First-principles data

At the DFT-PBEsol level, tetragonal Ag12AlSn3 (P4/mmm, No. 123) (remark: doubtful) shows a density of states within about 0.4 eV of the Fermi level of 0.271 states/eV per atom.
At the DFT-HSE06 level, Hg substituting for Al in Mo3Al2C (P4132) (1 in 8) shows a density of states within about 0.4 eV of the Fermi level of 0.460 states/eV per atom.
According to WC, hexagonal Mg4In3 (P6_3/m, No. 176) has a density of states within about 0.4 eV of the Fermi level of 0.406 states/eV per atom.
According to DFT-r2SCAN, orthorhombic Zr4TiAl3 (Fmmm, No. 69) has a density of states within about 0.4 eV of the Fermi level of 0.746 states/eV per atom, a spin polarisation near the Fermi level of -6.46 % and a largest spin moment on one atom of 1.185 μB.
According to DFT-PBEsol, monoclinic Ba2IrCuS4O2 (C2/m, No. 12) (remark: doubtful) has a density of states within about 0.4 eV of the Fermi level of 0.684 states/eV per atom.
According to HSEsol, substitutional Pb on the Mg site (PbMg) in tetragonal Mg2Au9Ag (P4/mmm, No. 123) (1/4 substitution) has a density of states within about 0.4 eV of the Fermi level of 0.259 states/eV per atom.
According to mBEEF, substitutional Pb on the As site (PbAs) in trigonal ordered Hf0.5Ti0.5As0.5P0.5 (P-3m1, No. 164) (1/8 substitution) has a density of states within about 0.4 eV of the Fermi level of 0.380 states/eV per atom.
At the SCAN level, substitutional Pt on the Ni site (PtNi) (site 2 of 5) in rhombohedral Co2PdNi5 (R3m, No. 160) (20% Pt doping) shows a density of states within about 0.4 eV of the Fermi level of 0.896 states/eV per atom, a spin polarisation near the Fermi level of -66.84 %, a net spin moment of the cell of 7.439 μB and a largest spin moment on one atom of 1.970 μB.
At the DFT-HSE06 level, TaV2 Laves phase (Fd-3m, No. 227) shows a density of states within about 0.4 eV of the Fermi level of 1.141 states/eV per atom.
According to MS1, Ge substituting for Ga in Ca3Ir2Ga (R-3c) (1 in 4) has a density of states within about 0.4 eV of the Fermi level of 0.509 states/eV per atom.
According to MS-PBEl, a neutral vacant W site (VW) (site 3 of 3) in monoclinic ordered W0.75Mo0.25O2 (Cm, No. 8) (36-atom simulation cell) has a density of states within about 0.4 eV of the Fermi level of 0.142 states/eV per atom.
According to DFT-r2SCAN, a neutral vacant Ta site (VTa) in rhombohedral Ti2WTa2C5 (R-3m, No. 166) (40-atom simulation cell) has a density of states within about 0.4 eV of the Fermi level of 0.249 states/eV per atom.